Relaxed structures from a DFT study of interstitial Ga near the interface of amorphous SiO2 on amorphous InGaZnO4 (model 2)

They can include metastable forms and reference structures, such as a clean host or a free molecule. Learned potentials proposed many of the starting structures, and made any amorphous part.

A periodic cell (Ga21In20O150Si35Zn20, charge +1), relaxed in r2SCAN:
246
Lattice="11 0 0 0 11 0 0 0 26.7144" pbc="T T T"
In 0.036 9.053 0.022
O 7.241 1.815 0.061
Zn 9.139 1.247 0.223
O 3.446 9.015 0.159
In 8.64 6.161 0.323
Zn 10.809 3.613 0.671
O 6.768 4.152 0.812
O 6.854 7.22 0.768
O 9.812 10.585 0.961
O 6.647 9.772 1.145
Ga 2.588 10.54 1.112
Ga 5 4.537 1.226
Zn 2.662 7.502 1.216
O 9.755 7.809 1.248
Zn 6.135 0.704 1.277
O 4.188 6.135 1.611
O 4.295 0.191 1.704
Zn 2.414 2.561 1.694
O 9.598 2.517 1.815
O 1.417 9.215 1.801
O 1.683 0.894 2.143
O 1.17 4.066 2.086
O 9.173 5.341 2.162
In 8.522 9.342 2.273
O 3.978 3.504 2.4
Zn 10.612 0.78 2.455
Zn 10.785 6.674 2.494
In 7.898 3.496 2.594
In 5.752 7.129 2.755
O 1.666 6.872 2.859
O 6.582 1.895 3.119
In 2.875 5.22 3.393
Ga 4.609 10.37 3.37
O 7.662 7.764 3.53
O 8.958 10.934 3.52
O 6.708 5.208 3.584
Ga 1.705 8.658 3.628
O 3.611 8.841 3.616
In 10.99 3.657 3.791
Zn 4.83 2.405 3.925
Ga 8.51 6.021 3.907
O 6.367 10.239 3.87
O 0.176 1.683 4.238
Zn 1.915 0.854 4.313
O 3.876 0.721 4.429
O 9.054 4.107 4.429
O 4.422 6.418 4.387
O 10.169 6.713 4.418
Ga 7.361 0.727 4.453
O 0.948 10.065 4.612
O 1.525 4.646 5.069
Zn 10.079 0.161 5.162
O 4.336 3.828 5.174
Zn 6.912 8.762 5.201
Ga 5.699 5.22 5.278
O 1.813 7.824 5.502
Ga 3.718 7.809 5.523
O 8.624 1.435 5.643
O 5.029 9.078 6.022
Ga 2.727 3.619 6.146
O 6.652 6.799 6.09
O 8.358 9.66 6.135
O 6.159 1.074 6.208
In 0.243 6.355 6.197
O 2.374 1.795 6.293
O 6.889 4.255 6.415
In 4.298 0.137 6.501
In 9.046 3.315 6.469
Ga 1.082 9.517 6.464
O 10.975 0.008 6.928
O 4.002 6.69 7.031
O 9.479 5.348 7.101
O 2.692 9.91 7.249
Zn 7.893 0.423 7.298
Ga 7.674 5.828 7.324
Ga 0.883 1.508 7.441
Zn 6.22 2.685 7.389
O 10.937 3.087 7.435
O 10.882 8.332 7.447
Zn 5.582 7.781 7.53
Ga 9.056 8.87 7.62
O 2.922 4.127 7.876
O 8.082 2.306 8.154
O 1.083 6.074 8.209
Ga 2.996 5.979 8.375
O 8.165 7.439 8.36
O 4.439 0.635 8.592
Zn 0.092 4.469 8.822
O 8.369 10.158 8.815
Zn 3.367 2.502 8.876
O 1.682 1.443 9.096
O 5.429 3.052 9.085
O 7.175 5.265 9.072
O 5.402 8.745 9.105
In 3.53 9.742 9.176
Ga 0.671 7.838 9.25
O 2.579 7.76 9.538
O 4.173 5.769 9.827
Ga 8.702 6.192 9.816
Ga 8.605 2.704 9.865
Ga 5.657 4.661 9.955
O 0.516 9.599 10.042
Zn 9.832 10.58 10.06
O 9.979 1.517 10.169
O 9.472 4.398 10.183
O 10.311 7.097 10.222
In 7.028 8.959 10.339
In 5.235 1.32 10.495
Ga 0.713 1.981 10.54
O 1.021 3.83 10.798
O 3.643 2.634 10.861
O 7.362 2.143 11.14
Ga 3.712 7.097 11.145
O 3.501 10.614 11.079
O 7.875 7.122 11.201
O 6.093 10.621 11.379
O 8.732 9.748 11.554
Ga 2.718 3.935 11.659
O 5.892 4.745 11.785
In 1.572 10.119 11.767
Zn 10.537 4.654 11.947
O 5.304 7.867 11.914
O 0.909 1.107 12.125
O 2.986 5.693 12.243
In 9.651 7.948 12.271
O 2.704 8.279 12.275
In 7.648 0.405 12.487
Zn 6.902 3.382 12.694
O 10.773 6.298 12.838
In 6.687 6.415 12.808
In 4.403 9.655 12.791
Zn 1.471 7.023 13.141
O 0.287 9.07 13.311
O 2.562 3.421 13.427
O 6.19 1.827 13.529
O 8.068 4.726 13.541
O 10.323 3.448 13.627
O 2.424 10.486 13.831
O 8.997 0.755 13.904
In 0.945 2.092 13.926
O 8.16 7.59 13.865
In 3.477 5.047 14.274
O 5.59 10.472 14.259
O 5.28 6.187 14.46
Si 1.117 9.841 14.511
Si 9.154 4.087 14.59
Si 5.615 0.993 14.81
O 2.15 6.469 15.026
O 0.158 0.053 15.06
Si 9.513 0.006 15.207
O 4.155 1.554 15.26
Si 8.151 8.122 15.393
O 8.913 9.531 15.383
O 8.282 3.048 15.486
O 9.832 5.031 15.737
O 3.998 8.191 15.665
O 1.638 2.475 15.768
Si 5.285 7.208 15.757
O 6.587 8.123 15.844
O 1.414 8.874 15.766
Si 2.481 7.703 16.034
O 6.588 1.176 16.115
Si 3.159 2.404 16.184
O 3.861 3.981 16.223
O 8.886 7.264 16.535
O 9.182 0.82 16.559
Si 7.973 1.891 16.566
O 5.085 6.209 17.019
Si 9.383 5.835 17.067
Si 4.632 4.738 17.493
O 2.449 7.332 17.595
O 3.169 1.901 17.71
O 8.204 5.108 17.912
O 5.897 3.891 17.955
O 7.972 2.474 18.084
O 10.576 6.079 18.13
O 0.701 0.815 18.45
Si 7.389 3.892 18.582
O 3.635 4.807 18.739
Si 2.028 1.728 18.831
Si 2.483 7.834 19.128
O 9.904 9.712 19.137
O 2.799 9.41 19.235
O 1.451 3.16 19.3
Si 10.797 0.029 19.552
Si 10.806 6.455 19.688
O 1.073 7.44 19.797
O 2.882 0.972 20
O 3.596 7.062 20.002
O 7.359 4.045 20.207
Si 3.742 5.475 20.216
O 9.597 7.331 20.343
O 9.761 0.991 20.389
Si 9.257 8.912 20.427
Si 2.487 10.465 20.433
O 0.045 5.068 20.513
O 0.897 10.505 20.639
Si 1.227 3.964 20.679
O 7.639 9.05 20.655
O 5.174 5.293 20.894
O 2.579 4.772 21.089
Si 6.384 4.412 21.454
O 9.803 9.779 21.736
O 0.922 2.815 21.78
O 3.179 10.007 21.794
Si 9.363 0.374 21.851
O 5.805 3.066 22.12
Si 7.234 9.651 22.126
O 7.78 0.206 22.216
O 5.66 9.615 22.402
O 7.059 5.297 22.651
O 4.548 0.948 22.899
Si 4.311 10.367 22.865
O 10.043 1.34 22.959
Si 0.402 2.213 23.17
O 7.938 8.709 23.245
Si 5.092 2.365 23.378
O 9.463 5.041 23.499
O 3.787 3.246 23.902
O 1.381 1.233 24.027
Si 7.951 5.297 23.98
O 0.32 3.469 24.179
O 0.868 6.013 24.202
O 3.808 9.892 24.324
Si 10.717 4.914 24.508
O 6.078 2.244 24.639
Si 8.678 8.313 24.601
O 8.119 6.716 24.843
O 3.212 7.354 24.767
O 10.233 8.492 24.859
O 7.45 4.276 25.142
Si 2.001 6.406 25.292
Si 3.39 3.541 25.424
Si 3.95 8.683 25.375
O 5.534 8.42 25.557
Si 1.272 1.281 25.654
O 2.672 4.946 25.721
O 7.98 9.065 25.855
Si 6.559 3.131 25.978
O 10.207 4.959 26.074
O 2.515 2.34 26.163
O 1.55 10.803 26.241
O 10.914 1.913 26.257
O 4.825 3.599 26.278
O 1.313 7.124 26.559
Si 6.659 8.645 26.681

A periodic cell (Ga21In20O150Si35Zn20, charge +3), relaxed in HSE06:
246
Lattice="11 0 0 0 11 0 0 0 26.7144" pbc="T T T"
O 3.555 8.944 0.147
In 0.04 9.111 0.071
Zn 9.166 1.424 0.204
In 8.455 6.138 0.441
Zn 6.071 0.597 0.533
Zn 10.892 3.708 0.703
O 6.824 9.769 0.659
O 6.94 4.283 0.789
O 6.486 7.149 0.945
O 9.788 10.702 0.896
Ga 2.683 10.512 1.051
Zn 2.665 7.445 1.167
O 9.736 7.93 1.349
O 4.434 0.246 1.484
Ga 5.21 4.615 1.523
Zn 2.483 2.555 1.627
O 4.077 6.094 1.756
O 1.523 9.216 1.791
O 9.638 2.665 1.876
O 1.818 0.871 2.151
O 1.221 4.057 2.176
In 8.458 9.483 2.164
O 9.038 5.546 2.346
Zn 10.693 0.794 2.398
O 3.996 3.469 2.377
Zn 10.765 6.882 2.596
In 7.95 3.637 2.69
In 5.522 7.281 2.847
O 1.683 6.881 2.909
O 6.264 5.021 3.211
O 3.939 8.841 3.248
Ga 4.765 10.508 3.174
O 6.693 2.137 3.367
In 2.866 5.181 3.398
O 7.517 7.911 3.357
O 9.043 10.989 3.459
Ga 1.991 8.629 3.583
O 6.502 10.365 3.683
In 10.96 3.593 3.776
Zn 4.845 2.425 3.875
Ga 8.489 6.319 4.062
O 0.24 1.639 4.204
Zn 1.994 0.828 4.258
O 3.981 0.678 4.377
Ga 7.477 0.823 4.409
O 9.114 4.175 4.505
O 4.435 6.457 4.505
O 10.185 6.906 4.506
O 1.22 9.993 4.562
O 4.182 3.885 5.029
Zn 10.108 0.107 5.144
O 1.46 4.655 5.071
Ga 5.719 5.094 5.064
Zn 7.022 8.895 5.064
O 7.169 6.453 5.396
O 2.023 7.78 5.53
O 8.715 1.45 5.663
Ga 3.862 7.721 5.79
O 5.232 9.002 5.988
O 8.525 9.706 5.953
Ga 2.686 3.639 6.137
O 6.243 1.012 6.241
O 2.436 1.806 6.25
In 0.265 6.342 6.196
O 6.745 4.224 6.385
Ga 1.211 9.471 6.393
In 4.394 0.115 6.481
In 9.125 3.304 6.496
O 0.132 10.968 6.826
O 9.502 5.328 7.138
Ga 7.679 5.785 7.128
O 4.337 6.711 7.239
O 2.852 9.819 7.184
Zn 7.976 0.43 7.284
O 10.919 8.309 7.336
Ga 0.951 1.488 7.392
Zn 6.258 2.646 7.414
O 0.021 3.079 7.41
Ga 9.061 8.837 7.476
Zn 5.856 7.971 7.671
O 3.004 4.169 7.836
O 7.774 7.55 7.814
O 8.127 2.34 8.149
O 1.15 6.053 8.148
Ga 3.084 6.017 8.408
O 4.435 0.667 8.568
O 8.453 10.116 8.674
Zn 0.163 4.447 8.836
Zn 3.385 2.529 8.854
O 7.173 5.342 8.952
O 1.711 1.425 9.057
O 5.482 3.056 9.107
Ga 0.647 7.811 9.178
O 5.367 8.864 9.225
In 3.499 9.784 9.19
O 2.557 7.747 9.495
Ga 8.651 6.029 9.842
O 10.075 7.167 9.849
Ga 8.623 2.621 9.891
Ga 5.701 4.683 9.923
O 4.19 5.764 9.892
Zn 9.772 10.508 10.03
O 10.009 1.449 10.114
O 0.46 9.511 10.075
O 9.45 4.325 10.214
In 5.222 1.342 10.492
Ga 0.732 1.937 10.507
In 6.853 8.899 10.589
O 1.02 3.8 10.745
O 3.643 2.657 10.831
O 3.433 10.618 11.072
O 7.373 2.091 11.154
Ga 3.726 7.087 11.193
O 7.852 7.053 11.179
O 6.002 10.67 11.448
O 8.62 9.719 11.537
Ga 2.709 3.938 11.65
O 6.007 4.74 11.728
In 1.53 10.096 11.757
Zn 10.531 4.58 11.976
O 5.33 7.884 11.96
O 0.898 1.094 12.106
In 9.601 7.965 12.222
O 2.989 5.682 12.262
O 2.722 8.282 12.262
O 10.831 6.367 12.504
In 7.555 0.401 12.559
Zn 6.929 3.366 12.711
In 4.325 9.691 12.833
In 6.701 6.361 12.854
Zn 1.457 7.05 13.161
O 0.284 9.033 13.294
O 2.521 3.421 13.401
O 6.136 1.86 13.554
O 10.35 3.473 13.648
O 8.089 4.706 13.579
O 8.19 7.544 13.832
O 2.395 10.476 13.803
O 8.982 0.713 13.876
In 0.944 2.069 13.911
O 5.559 10.502 14.243
In 3.405 5.028 14.31
O 5.24 6.142 14.425
Si 1.096 9.831 14.495
Si 9.172 4.073 14.636
Si 5.572 1.01 14.831
O 0.136 0.042 15.014
O 2.106 6.487 15.032
Si 9.496 10.966 15.182
O 4.118 1.544 15.311
O 8.919 9.483 15.321
Si 8.147 8.084 15.364
O 8.324 2.987 15.473
O 3.989 8.174 15.59
O 1.607 2.464 15.743
Si 5.264 7.181 15.709
O 6.57 8.09 15.748
O 1.407 8.887 15.749
O 9.838 5.02 15.784
Si 2.479 7.727 16.033
O 6.577 1.158 16.1
Si 3.109 2.405 16.214
O 3.804 3.984 16.21
O 9.156 0.745 16.541
Si 7.973 1.837 16.549
O 8.846 7.234 16.519
O 5.066 6.197 16.973
Si 9.352 5.831 17.11
Si 4.609 4.734 17.469
O 2.491 7.437 17.6
O 3.083 1.961 17.747
O 5.868 3.853 17.87
O 8.162 5.065 17.886
O 7.96 2.423 18.048
O 10.476 6.147 18.22
O 0.651 0.859 18.515
Si 7.351 3.832 18.52
O 3.622 4.841 18.711
Si 1.958 1.795 18.888
Si 2.506 7.92 19.144
O 2.88 9.475 19.325
O 9.782 9.829 19.321
O 1.383 3.218 19.377
Si 10.783 0.086 19.654
Si 10.8 6.564 19.755
O 1.071 7.547 19.753
O 2.827 1.058 20.046
O 3.593 7.1 19.996
O 7.305 3.909 20.132
Si 3.756 5.519 20.182
O 9.873 1.127 20.526
O 9.651 7.449 20.498
Si 2.496 10.543 20.488
O 0.083 5.194 20.585
Si 1.233 4.061 20.743
Si 9.255 9.01 20.65
O 0.905 10.474 20.66
O 5.224 5.347 20.777
O 7.667 9.059 21.027
O 2.624 4.824 21.091
Si 6.314 4.323 21.331
O 0.939 2.979 21.911
O 9.809 9.927 21.931
O 3.177 10.241 21.896
Si 9.409 0.542 21.969
O 5.544 3.049 21.951
O 7.801 0.468 22.203
Si 7.24 9.93 22.344
O 7.079 5.065 22.535
O 5.653 9.878 22.457
Si 4.296 10.54 22.986
O 10.09 1.479 23.102
O 4.548 1.085 23.318
Si 0.467 2.322 23.283
Si 5.07 2.582 23.406
O 9.443 4.606 23.598
Si 8.034 5.365 23.756
O 8.519 6.901 23.764
O 7.821 9.392 23.773
O 3.807 3.465 23.997
O 1.451 1.299 24.088
O 0.7 6.063 24.274
O 0.491 3.51 24.397
O 3.808 9.91 24.388
O 6.246 2.775 24.491
Si 8.771 8.323 24.495
Si 10.661 4.862 24.614
O 3.094 7.381 24.707
O 10.217 8.793 24.925
O 7.407 4.875 25.232
Si 1.895 6.46 25.29
Si 3.942 8.628 25.321
O 5.527 8.26 25.397
Si 3.451 3.714 25.532
Si 1.375 1.363 25.705
O 2.602 5.049 25.811
Si 6.61 3.489 25.943
O 8.029 7.922 25.945
O 2.627 2.43 26.227
O 10.114 5.016 26.175
O 1.636 10.868 26.261
O 0.045 1.976 26.407
O 4.898 3.813 26.373
O 7.245 1.992 26.603
O 1.256 7.21 26.565
Si 6.585 8.361 26.586

A periodic cell (Ga21In20O150Si35Zn20, charge +2, net moment 1 μB), relaxed in HSE06:
246
Lattice="11 0 0 0 11 0 0 0 26.7144" pbc="T T T"
In 0.09 9.034 0.046
Ga 5.476 5.567 0.089
In 8.746 6.161 0.105
O 3.481 9.035 0.144
Zn 8.956 1.042 0.168
O 6.94 1.472 0.172
Zn 10.578 3.441 0.583
O 6.707 4.062 0.564
O 6.718 6.97 0.757
O 6.853 9.543 1.029
O 9.773 10.47 0.992
Ga 2.544 10.551 1.129
Zn 2.764 7.527 1.214
O 9.854 7.675 1.247
Zn 6.059 0.337 1.448
O 4.323 6.186 1.55
O 9.354 2.348 1.673
Zn 2.205 2.636 1.665
O 4.233 0.001 1.841
O 1.449 9.177 1.826
O 0.82 4.142 2.01
O 8.981 5.264 1.993
O 1.601 0.894 2.125
Zn 10.953 6.325 2.239
In 8.63 9.207 2.288
Zn 10.514 0.785 2.43
In 7.81 3.455 2.526
O 3.538 3.378 2.764
O 1.759 6.805 2.812
In 5.84 6.864 2.818
O 6.534 1.916 3.217
In 2.981 5.226 3.319
O 7.653 7.675 3.501
Ga 4.53 10.271 3.529
O 8.927 10.835 3.532
Ga 1.671 8.572 3.629
O 6.781 5.127 3.653
O 3.577 8.727 3.694
Ga 8.614 5.91 3.783
O 6.346 10.215 3.769
Zn 4.73 2.397 3.927
In 0.067 3.67 3.887
O 0.137 1.678 4.194
O 10.301 6.521 4.229
Zn 1.879 0.836 4.264
O 9.091 4.02 4.328
O 4.482 6.338 4.392
O 3.833 0.653 4.52
Ga 7.33 0.702 4.461
O 0.947 10.011 4.6
Zn 10.066 0.131 5.149
O 1.598 4.654 5.05
Zn 6.926 8.743 5.185
Ga 5.758 5.148 5.339
O 4.481 3.747 5.391
O 1.791 7.768 5.478
Ga 3.712 7.773 5.495
O 8.617 1.404 5.628
O 5.046 9.054 5.956
In 0.257 6.357 6.146
O 6.624 6.755 6.112
O 8.384 9.601 6.101
O 6.185 0.989 6.225
Ga 2.776 3.642 6.162
O 2.336 1.848 6.265
In 9.031 3.297 6.422
O 6.997 4.22 6.426
In 4.312 0.11 6.544
Ga 1.096 9.53 6.457
O 0.008 0.028 6.891
O 9.499 5.372 6.894
O 3.966 6.698 7.011
O 2.721 9.862 7.237
Zn 7.92 0.409 7.306
Ga 7.733 5.829 7.302
Ga 0.873 1.549 7.414
Zn 6.234 2.663 7.362
O 10.9 3.108 7.401
O 10.899 8.346 7.414
Zn 5.559 7.758 7.51
Ga 9.073 8.855 7.609
O 2.86 4.156 7.9
O 8.096 2.291 8.139
O 1.058 6.088 8.168
O 8.23 7.397 8.318
Ga 2.975 6.012 8.38
O 4.412 0.645 8.592
Zn 0.162 4.448 8.827
O 8.387 10.135 8.785
Zn 3.345 2.533 8.892
O 5.419 3.079 9.039
O 7.204 5.266 9.038
O 5.428 8.782 9.046
O 1.655 1.493 9.071
Ga 0.66 7.848 9.238
In 3.542 9.727 9.183
O 2.564 7.75 9.515
Ga 8.618 2.705 9.846
O 4.204 5.81 9.795
Ga 8.71 6.195 9.817
Ga 5.676 4.682 9.922
O 0.502 9.602 10.037
O 9.495 4.4 10.142
Zn 9.804 10.574 10.075
O 9.979 1.513 10.167
O 10.307 7.111 10.208
In 6.982 8.956 10.37
In 5.271 1.369 10.455
Ga 0.706 1.973 10.545
O 1.035 3.821 10.794
O 3.68 2.652 10.858
O 7.363 2.157 11.112
O 3.471 10.579 11.059
Ga 3.718 7.081 11.157
O 7.867 7.129 11.179
O 6.076 10.662 11.313
O 8.687 9.739 11.543
Ga 2.727 3.92 11.677
O 5.949 4.767 11.739
In 1.558 10.111 11.757
O 5.313 7.899 11.873
Zn 10.55 4.657 11.953
O 0.931 1.112 12.125
O 3.016 5.676 12.237
In 9.638 7.955 12.263
O 2.706 8.261 12.261
In 7.59 0.4 12.489
Zn 6.932 3.403 12.686
O 10.781 6.322 12.799
In 6.69 6.423 12.798
In 4.365 9.655 12.781
Zn 1.46 7.054 13.185
O 0.299 9.064 13.293
O 2.549 3.444 13.438
O 6.183 1.855 13.498
O 10.331 3.461 13.627
O 8.083 4.733 13.565
O 8.162 7.585 13.839
O 2.431 10.468 13.801
O 8.962 0.695 13.878
In 0.94 2.108 13.925
O 5.606 10.501 14.168
In 3.454 5.073 14.292
O 5.263 6.221 14.409
Si 1.121 9.85 14.492
Si 9.171 4.091 14.611
Si 5.614 1.006 14.769
O 0.155 0.066 15.004
O 2.164 6.508 15.064
O 4.156 1.547 15.229
Si 9.512 10.972 15.177
Si 8.158 8.1 15.376
O 8.979 9.474 15.366
O 8.313 3.02 15.471
O 4.016 8.23 15.618
O 1.655 2.472 15.749
Si 5.29 7.234 15.713
O 9.859 5.014 15.77
O 6.587 8.152 15.788
O 1.423 8.905 15.755
O 6.593 1.158 16.061
Si 2.512 7.761 16.053
Si 3.177 2.412 16.158
O 3.887 3.984 16.178
O 9.172 0.774 16.526
Si 7.977 1.855 16.534
O 8.826 7.207 16.519
O 5.093 6.219 16.955
Si 9.397 5.826 17.099
Si 4.662 4.748 17.448
O 2.535 7.483 17.625
O 3.189 1.934 17.684
O 5.932 3.909 17.892
O 8.266 5.046 17.947
O 7.953 2.416 18.049
O 10.559 6.183 18.162
O 0.763 0.773 18.405
Si 7.404 3.837 18.562
O 3.66 4.834 18.681
Si 2.031 1.759 18.789
Si 2.568 7.904 19.185
O 9.872 9.761 19.244
O 1.415 3.176 19.255
O 2.968 9.448 19.413
Si 10.858 0.04 19.545
Si 10.857 6.541 19.717
O 1.131 7.518 19.785
O 2.892 1.065 19.977
O 3.644 7.051 20.017
O 7.359 3.92 20.179
Si 3.793 5.464 20.173
O 9.908 1.124 20.311
O 0.12 5.134 20.5
O 9.699 7.42 20.455
Si 2.55 10.581 20.497
Si 1.26 3.986 20.644
Si 9.294 8.982 20.584
O 0.953 10.503 20.625
O 5.238 5.272 20.806
O 2.643 4.742 21.039
O 7.705 9.019 20.964
Si 6.446 4.428 21.418
Si 9.358 0.593 21.742
O 0.976 2.859 21.773
O 9.801 9.988 21.817
O 7.738 0.521 21.852
O 3.208 10.409 21.935
O 5.794 3.173 22.205
Si 7.253 9.992 22.205
O 5.672 9.802 22.353
O 7.22 5.369 22.465
O 9.972 1.543 22.892
Si 4.394 10.538 22.985
Si 0.411 2.244 23.136
O 4.852 1.028 23.381
O 8.707 7.379 23.45
O 9.565 4.992 23.481
Si 5.222 2.569 23.558
Si 8.197 5.85 23.644
O 7.882 9.766 23.708
O 1.279 1.153 23.993
O 3.828 3.27 24.09
O 0.445 3.452 24.205
O 0.96 5.987 24.253
O 3.85 9.855 24.341
Si 8.873 8.685 24.381
Si 10.794 4.878 24.486
O 6.338 2.823 24.735
O 3.285 7.285 24.845
O 10.339 9.075 24.848
O 7.61 5.681 25.141
Si 2.072 6.335 25.367
Si 3.986 8.659 25.379
O 5.582 8.369 25.537
Si 1.084 1.201 25.608
Si 3.307 3.403 25.603
O 2.752 4.901 25.881
O 8.166 8.297 25.851
O 10.657 1.746 26.134
O 10.312 4.926 26.055
O 2.176 2.357 26.195
Si 6.182 2.809 26.344
O 1.498 10.783 26.27
O 4.551 2.945 26.579
O 1.362 7.098 26.599
Si 6.75 8.404 26.609

A periodic cell (Ga21In20O150Si35Zn20, charge +2, net moment 1 μB), relaxed in HSE06:
246
Lattice="11 0 0 0 11 0 0 0 26.7144" pbc="T T T"
In 0.131 9.086 0.06
O 3.507 9.066 0.123
Zn 8.979 1.054 0.19
O 6.947 1.357 0.215
In 8.894 6.249 0.154
O 6.877 3.979 0.386
Zn 10.627 3.452 0.604
O 6.749 6.859 0.624
O 6.846 9.454 1.036
O 9.778 10.482 1.008
Ga 2.585 10.562 1.136
Zn 2.735 7.567 1.234
O 9.874 7.751 1.285
Zn 6.114 0.279 1.589
O 9.377 2.365 1.68
Zn 2.248 2.616 1.721
O 4.129 6.274 1.655
O 1.486 9.188 1.823
O 4.249 10.993 1.873
O 0.867 4.102 2.02
O 9.025 5.313 2.029
O 1.62 0.88 2.144
In 8.605 9.224 2.314
Zn 10.54 0.78 2.443
Zn 10.853 6.42 2.405
In 7.86 3.457 2.558
In 5.788 6.748 2.685
O 3.525 3.374 2.869
O 1.637 6.838 2.89
O 6.559 1.941 3.242
In 2.97 5.285 3.224
O 7.556 7.652 3.431
O 8.923 10.845 3.54
O 6.777 5.087 3.629
Ga 4.513 10.252 3.561
Ga 1.653 8.591 3.656
O 3.543 8.728 3.739
O 6.349 10.257 3.704
Ga 8.551 5.933 3.833
In 0.109 3.654 3.898
Zn 4.752 2.401 3.984
O 0.131 1.664 4.194
Zn 1.89 0.849 4.312
O 9.132 4.052 4.341
O 10.17 6.655 4.331
O 4.486 6.304 4.417
Ga 7.337 0.711 4.488
O 3.849 0.646 4.554
O 0.929 10.02 4.616
O 1.58 4.689 5.065
Zn 6.927 8.706 5.139
Zn 10.071 0.115 5.162
Ga 5.745 5.152 5.342
O 4.532 3.698 5.498
Ga 3.72 7.747 5.489
O 1.789 7.784 5.53
O 8.64 1.409 5.64
O 5.068 9.048 5.928
Ga 2.773 3.664 6.15
O 6.656 6.754 6.093
O 8.372 9.588 6.07
O 6.208 0.983 6.215
O 2.297 1.875 6.234
In 0.252 6.372 6.166
In 9.044 3.303 6.434
O 7.027 4.235 6.405
Ga 1.104 9.521 6.475
In 4.351 0.078 6.556
O 0.014 0.021 6.907
O 9.521 5.366 6.96
O 3.99 6.71 7.03
O 2.732 9.876 7.248
Zn 7.926 0.433 7.319
Zn 6.212 2.696 7.326
Ga 7.744 5.831 7.304
Ga 0.876 1.549 7.418
O 10.891 3.098 7.429
O 10.887 8.351 7.431
Zn 5.587 7.77 7.498
Ga 9.06 8.861 7.589
O 2.841 4.166 7.897
O 8.076 2.308 8.14
O 1.064 6.105 8.19
O 8.214 7.413 8.321
Ga 2.979 6.016 8.382
O 4.424 0.649 8.588
Zn 0.147 4.466 8.819
O 8.389 10.146 8.768
Zn 3.347 2.548 8.885
O 5.414 3.09 9.022
O 7.198 5.273 9.037
O 5.435 8.802 9.03
O 1.667 1.492 9.071
Ga 0.657 7.85 9.244
In 3.543 9.732 9.19
O 2.568 7.761 9.53
Ga 8.617 2.712 9.842
O 4.198 5.808 9.802
Ga 8.704 6.2 9.816
Ga 5.671 4.686 9.919
O 0.5 9.602 10.041
Zn 9.806 10.576 10.061
O 9.976 1.516 10.16
O 9.488 4.406 10.151
O 10.3 7.115 10.214
In 5.282 1.38 10.44
In 6.982 8.96 10.361
Ga 0.705 1.975 10.536
O 1.032 3.82 10.797
O 3.691 2.661 10.852
O 7.361 2.16 11.109
O 3.467 10.584 11.062
Ga 3.707 7.087 11.155
O 7.86 7.134 11.178
O 6.074 10.666 11.308
O 8.685 9.743 11.531
Ga 2.725 3.919 11.671
O 5.947 4.767 11.738
In 1.554 10.113 11.758
Zn 10.546 4.657 11.95
O 5.306 7.901 11.866
O 0.925 1.113 12.119
O 3.007 5.677 12.235
In 9.634 7.957 12.258
O 2.702 8.264 12.271
In 7.592 0.402 12.479
Zn 6.927 3.403 12.685
O 10.771 6.32 12.803
In 6.684 6.426 12.791
In 4.365 9.659 12.774
Zn 1.454 7.049 13.175
O 0.292 9.066 13.292
O 2.555 3.437 13.433
O 6.186 1.852 13.5
O 10.33 3.455 13.626
O 8.078 4.729 13.57
O 8.155 7.585 13.837
O 2.424 10.474 13.803
O 8.954 0.684 13.881
In 0.943 2.105 13.919
O 5.601 10.496 14.168
In 3.455 5.07 14.28
O 5.261 6.218 14.409
Si 1.117 9.848 14.49
Si 9.169 4.085 14.609
Si 5.614 1 14.766
O 0.151 0.061 15.008
O 2.16 6.499 15.052
O 4.158 1.543 15.23
Si 9.51 10.962 15.177
Si 8.153 8.095 15.374
O 8.981 9.464 15.373
O 8.314 3.013 15.474
O 4.01 8.223 15.623
O 1.653 2.466 15.747
Si 5.287 7.23 15.713
O 9.859 5.005 15.77
O 6.583 8.15 15.79
O 1.419 8.898 15.751
Si 2.504 7.749 16.041
O 6.591 1.15 16.062
Si 3.175 2.408 16.153
O 3.884 3.981 16.174
O 9.171 0.763 16.529
Si 7.976 1.845 16.53
O 8.816 7.196 16.518
O 5.095 6.214 16.957
Si 9.393 5.818 17.095
Si 4.662 4.741 17.441
O 2.518 7.448 17.61
O 3.188 1.933 17.683
O 5.931 3.9 17.884
O 7.953 2.403 18.047
O 8.267 5.037 17.951
O 10.554 6.177 18.161
O 0.759 0.772 18.396
Si 7.403 3.826 18.551
O 3.665 4.821 18.681
Si 2.032 1.751 18.786
Si 2.563 7.888 19.162
O 9.859 9.759 19.238
O 1.417 3.166 19.264
O 2.957 9.436 19.364
Si 10.854 0.034 19.531
Si 10.857 6.532 19.713
O 1.133 7.505 19.783
O 2.887 1.044 19.974
O 3.647 7.049 20
O 7.351 3.905 20.171
Si 3.791 5.462 20.165
O 9.919 1.119 20.313
O 0.115 5.126 20.501
O 9.701 7.414 20.457
Si 2.543 10.551 20.468
Si 1.261 3.982 20.646
Si 9.298 8.977 20.581
O 0.947 10.477 20.602
O 5.232 5.272 20.811
O 2.641 4.746 21.036
O 7.71 9.014 20.969
Si 6.445 4.425 21.402
Si 9.374 0.587 21.744
O 0.985 2.862 21.785
O 9.806 9.979 21.819
O 7.752 0.523 21.855
O 3.199 10.33 21.9
O 5.817 3.197 22.239
Si 7.26 9.997 22.202
O 5.681 9.809 22.342
O 7.245 5.394 22.422
O 9.993 1.528 22.897
Si 4.377 10.516 22.951
Si 0.427 2.239 23.146
O 4.772 1.036 23.288
O 8.753 7.402 23.432
O 9.599 5.007 23.464
Si 5.211 2.54 23.556
Si 8.252 5.878 23.555
O 7.882 9.765 23.711
O 1.305 1.164 24.008
O 3.871 3.292 24.14
O 0.438 3.446 24.216
O 0.996 5.977 24.267
O 3.869 9.847 24.322
Si 8.902 8.71 24.376
Si 10.823 4.884 24.485
O 6.347 2.681 24.734
O 3.309 7.281 24.843
O 10.355 9.105 24.859
O 7.65 5.701 25.082
Si 2.104 6.338 25.393
Si 4.003 8.659 25.373
O 5.607 8.343 25.498
Si 1.114 1.227 25.626
Si 3.358 3.418 25.662
O 8.193 8.262 25.83
O 2.78 4.909 25.913
O 10.298 4.936 26.042
O 10.683 1.766 26.149
Ga 6.07 5.465 26.122
O 2.209 2.371 26.216
O 1.521 10.804 26.281
Si 6.208 2.679 26.351
O 4.598 2.903 26.618
O 1.359 7.131 26.584
Si 6.763 8.362 26.585
